Calculated properties

Task: estimate the SevenNet-l3i5+D3(BJ) (machine-learned potential) result for C4F6 (R-3m) ((0001) in-plane biaxial strain of +3%).
Answer: lowest optical-branch frequency at the BZ center (negative for an imaginary mode) -38.81 cm^-1

Task: estimate the PBEsol result for Nb4Ca2Ba3O15 (P3m1) (using the Ba3Sr2Nb4O15 cell parameters).
Answer: calculated bandgap energy 2.57 eV

Task: estimate the HSE06 result for NiAgSn2 (P21/m).
Answer: density of electronic states g(E) within roughly 0.2 eV on either side of the Fermi level 0.298 states/eV per atom

Q: What does HSE06 give for CuRuSc2 (Fm-3m)?
A: The bulk modulus is 122 GPa.

Q: What does vdW-DF-cx give for VTiTaGe3 (Imm2) (at 15 GPa)?
A: The density of electronic states g(E) within roughly 0.2 eV on either side of the Fermi level is 0.742 states/eV per atom.

Q: What does PET-OMat-S (machine-learned potential) give for VSc2AsO8 (Amm2) ((001) in-plane biaxial strain of +2.25%, no out-of-plane cell relaxation)?
A: The energy relative to the unstrained structure is 8.641 meV atom⁻¹ and the average in-plane normal stress (+ tensile, − compressive) is 4.374 GPa.

Task: estimate the PBEsol result for Pd2CeCaAs2 (Pmma) (-0.8% [001] uniaxial strain).
Answer: distance from palladium to the furthest atom in its first coordination sphere 2.489 angstrom and ⟨ε_⊥⟩ 0.331 %

Q: What does MS0 give for Mo8Cu (I4/mmm) (+0.5% [110] uniaxial strain)?
A: The density of electronic states g(E) within roughly 0.2 eV on either side of the Fermi level is 0.732 states/eV per atom, the energy relative to the unstrained structure is 0.234 meV atom⁻¹ and the axial stress under uniaxial loading (tensile positive) is 1.143 GPa.

Task: estimate the LDA result for Ga2BaSe4 (Cccm).
Answer: calculated bandgap energy 1.76 eV

Task: estimate the HSE06 result for ordered Sr2Zn0.5Cd0.5Sn2OS6 (P-4) (using the Sr4ZnCdGe4O2S12 cell parameters).
Answer: mean nearest-neighbour (NN) spacing 2.316 angstrom and average distance from the Sn site to its first coordination shell 2.014 angstrom

Task: estimate the PBEsol result for PbCd2S3 (C2/c) (on the lattice of PbCd2Se3).
Answer: calculated direct band gap 1.182 eV

Task: estimate the rev-vdW-DF2 result for ordered TlOCl0.5Br0.5 (Pmm2) (remark: doubtful).
Answer: directionally averaged hole effective mass (harmonic mean) 1.641 m0

Task: estimate the rVV10 result for carbon disulphide (R-3c) (pressurized to 1 GPa).
Answer: strong-absorption onset (α = 10 μm⁻¹) 2.786 eV, reflectance at 589 nm 23.34 %, n at 589 nm 2.870, k at 589 nm 0.000, n at 193 nm 1.642 and k at 193 nm 0.495

Task: estimate the PBEsol result for Ga4V5 (I4/mmm) ((001) in-plane biaxial strain of +1.5%).
Answer: density of electronic states g(E) within roughly 0.2 eV on either side of the Fermi level 0.542 states/eV per atom, energy relative to the unstrained structure 3.307 meV atom⁻¹ and average in-plane normal stress (+ tensile, − compressive) 2.645 GPa

Q: What does MS-PBEl give for CoPd2IrGe8 (C2) (at 6 GPa)?
A: The calculated bandgap energy is 0.00 eV.

Q: What does SCAN0 give for Ag4Ga4S6TeSe (P1)?
A: The calculated direct band gap is 2.821 eV.

Q: What does rSCAN give for CsLaTi2O6 (P4/mmm) (remark: doubtful)?
A: The directionally averaged hole effective mass (harmonic mean) is 1.704 m0.

Q: What does MACE-MPA-0 (machine-learned potential) give for Be4RbP3 (R-3m)?
A: The shear modulus (VRH average) is 45.48 GPa, the E_VRH is 112.0 GPa, the elastic stiffness coefficient c11 is 144.8 GPa, the elastic stiffness coefficient c12 is 38.43 GPa, the elastic stiffness coefficient c13 is 23.38 GPa and the elastic stiffness coefficient c33 is 164.0 GPa.

Q: What does PBEsol give for NbPt (P4/nmm) (on the lattice of NbCu)?
A: The density of electronic states g(E) within roughly 0.2 eV on either side of the Fermi level is 0.622 states/eV per atom, the shear modulus (VRH average) is 80.78 GPa, the E_VRH is 225.5 GPa, the elastic stiffness coefficient c11 is 410.5 GPa, the elastic stiffness coefficient c12 is 393.0 GPa and the elastic stiffness coefficient c13 is 265.4 GPa.

Q: What does AM05 give for PbRb2Te2 (Ibam) (remark: doubtful: it includes the strain energy of another functional's geometry)?
A: The formation energy is -0.80 eV atom⁻¹.

Task: estimate the PBEsol result for Al2Pt2CoCrTi2 (Pmmm) (+1.5% [100] uniaxial strain).
Answer: net spin moment 0.06 μB/atom

Q: What does r²SCAN give for CoCuP2O7 (C2) (pressurized to 16 GPa) (remark: doubtful)?
A: The net spin moment is 0.36 μB/atom.

Task: estimate the r²SCAN result for ordered Ca2Cu2Te0.5S0.5Se2 (P-1).
Answer: volume per atom 22.5 Å³ per atom

Q: What does vdW-DF3-opt2 give for ordered LiGaS1.5Te0.5 (C2)?
A: The volume per atom is 22.0 Å³ per atom.

Task: estimate the PBEsol result for SnCs2BrI3 (I4mm).
Answer: electron band mass 0.15 m0

Q: What does PBEsol give for Bi2MnCa3O9 (P-3m1)?
A: The lowest optical-branch frequency at the BZ center (negative for an imaginary mode) is -249.0 cm^-1.

Q: What does SCAN+rVV10 give for ScCsSSe (R3m)?
A: The directionally averaged hole effective mass (harmonic mean) is 0.484 m0.

Task: estimate the HSE06 result for BaCaZnSe3 (P1) (P1 order with 67% unlike pairs).
Answer: calculated bandgap energy 2.74 eV

Task: estimate the AM05 result for VTi2Si3 (Amm2).
Answer: volume per atom 13.6 Å³ per atom

Task: estimate the rSCAN result for In3Pd2 (P-3m1) ((0001) in-plane biaxial strain of -2.4%).
Answer: calculated bandgap energy 0.00 eV

Q: What does HSE12 give for tetradecafluoropentacene (P21/c) ((010) in-plane biaxial strain of -2%)?
A: The electron band mass is 2.70 m0.

Task: estimate the r²SCAN result for mercuric selenide (I-43m).
Answer: reflectance at 589 nm 27.75 %, n at 589 nm 2.993, n at 193 nm 2.043 and k at 193 nm 1.113
In the lab, HgSe (F-43m) shows a refractive index of 3.46 (at 589 nm).